1. C₁₂H₁₀Cl₂HgN₂O₄ (P-1, triclinic), -4.5% biaxial strain in the (001) plane: HSE06+D3 longest Hg–neighbour distance in the first coordination sphere 2.919 Å
2. KAgHgS2 (C2/m), +1.5% biaxial strain in the (010) plane: HSE06 longest Hg–neighbour distance in the first coordination sphere 2.550 Å, strain along the (010) plane normal -0.698 %